Simulation summary

Compound & Symmetry & System & Theory & Remark & Result \\
\hline
Ta2C & P-3m1 & interstitial Co & PBEsol on r2SCAN geometries & not checked against measurements & solution energy (against bulk Co) 3.70 eV \\
threefold-coordinated (sp²) amorphous BN & - & one He atom, deepest energy well in a single cell, centered 3 Å from the closest atom of the undisturbed matrix, with a closest contact of 3.00 Å between He and B & rev-vdW-DF2 on r2SCAN+rVV10 geometries & not checked against measurements; the glass is a bond-switching model & solution energy (from the free gas, negative if bound) -0.07 eV \\
Cu_i in amorphous Cu50Zr50 & - & initially placed in the largest voids and relaxed, averaged over sites & r²SCAN & not checked against measurements; a learned potential made the glass & solution energy (against bulk Cu) 0.03 eV \\
orthorhombic titanium disilicide (TiSi2) & Fddd, orthorhombic & point defect H_i, H at its most stable position, relative to H2 gas & r2SCAN+rVV10 on rescaled r2SCAN geometries & not checked against measurements & solution energy (without zero-point energy) 0.51 eV; solution energy (with zero-point energy from r2SCAN) 0.58 eV \\
carbon-doped oxide (SiCOH) with one CH3 for every three Si (amorphous Si30C10O55H30 model) & - & one HCl molecule, deepest energy well in a single cell, centered 2.44 Å from the closest atom of the undisturbed matrix, with a closest contact of 1.92 Å between H and O & r2SCAN on r2SCAN+rVV10 geometries & not checked against measurements; the glass is a bond-switching model & solution energy (from the free gas, negative if bound) -0.24 eV \\
Si2N2O in non-crystalline form & - & one H2O molecule, deepest energy well in a single cell, centered 2.05 Å from the closest atom of the undisturbed matrix, with a closest contact of 1.91 Å between O and Si & r2SCAN+rVV10 & not checked against measurements; a learned potential made the glass; for the intact gas, which may also react with the glass & solution energy (from the free gas, negative if bound) -0.70 eV; zero-point correction to the solution energy 0.13 eV \\
trigonal diniobium nitride (Nb2N) & P-31m, trigonal & hydrogen trapped by the niobium vacancy, 3 Nb and 1 N around the H atom, energy to form the vacancy counted, H2 gas as the H source, removed Nb placed in a pure Nb reservoir & r²SCAN & not checked against measurements & solution energy (without zero-point energy) 2.44 eV; solution energy (with zero-point energy) 2.50 eV \\
cubic molybdenum (Mo) & Im-3m, cubic & point defect Hf_Mo & r²SCAN & not checked against measurements & solution energy (against bulk Hf) -0.40 eV \\
cubic titanium carbide (TiC) & Fm-3m, cubic & hydrogen trapped by the titanium vacancy, H adjacent to 5 Ti, host C shifted off the regular sites, incl. vacancy formation, μ_H from H2(g), μ_Ti from pure Ti & r²SCAN & not checked against measurements & solution energy (without zero-point energy) 5.66 eV; solution energy (with zero-point energy) 5.69 eV \\
amorphous Al2SiO5 & - & one H2 molecule, at one cell's lowest site, centred 2.57 Å from the nearest atom of the undisturbed glass, closest contact H to O 2.38 Å & r2SCAN on r2SCAN+rVV10 geometries & not checked against measurements; a learned potential made the glass & solution energy (from the free gas, negative if bound) 0.15 eV \\
an extra Mo atom in amorphous GeO2 & - & charge +2, Fermi level at mid-gap, mean over cells' lowest sites & r2SCAN+rVV10 on r2SCAN geometries & not checked against measurements; a learned potential made the glass & solution energy (against bulk Mo) -0.52 eV; solution energy (against a free Mo atom) -6.50 eV \\
hydrogen-free a-SiOC containing 9 at.% carbon (Si42C10O64 cell) & - & one CO2 molecule, lowest-energy site in one cell, centered 2.97 Å from the nearest atom of the pristine glass, shortest O–O contact 2.96 Å & r2SCAN+rVV10 & not checked against measurements; the glass is a bond-switching model; for the intact gas, which may also react with the glass & solution energy (from the free gas, negative if bound) -0.45 eV; zero-point correction to the solution energy 0.02 eV \\
tetragonal titanium trialuminide (TiAl3) & I4/mmm, tetragonal & nitrogen trapped by the titanium vacancy, N coordination: 4 Al + 1 Ti, incl. E_f of the Ti vacancy, μ_N from N2(g), μ_Ti from elemental Ti & RPBE on rescaled r2SCAN geometries & not checked against measurements & solution energy (without zero-point energy) 1.93 eV; solution energy (with zero-point energy from r2SCAN) 1.94 eV \\
amorphous SiBCN with 8 at.% H (Si28B24N54C8H10 model) & - & one He atom, deepest energy well in a single cell, centered 3.25 Å from the closest atom of the undisturbed matrix, with a closest contact of 3.25 Å between He and N & PBE0-D3(BJ) on r2SCAN+rVV10 geometries & not checked against measurements; the glass is a bond-switching model & solution energy (from the free gas, negative if bound) -0.05 eV \\
TaC & Fm-3m & Ru on C's site & optB86b-vdW on r2SCAN geometries & not checked against measurements & solution energy (against bulk Ru and diamond) 5.47 eV \\
cubic tungsten (W) & Im-3m, cubic & point defect Na_W & RPBE on r2SCAN geometries & not checked against measurements & solution energy (against bulk Na) 3.75 eV \\